Simulation summary

Al7MnTi8 in I4/mmm; DFT-PBEsol; theoretical density: 4.23 g/cm^3; density of states at the Fermi level: 0.95 per eV per atom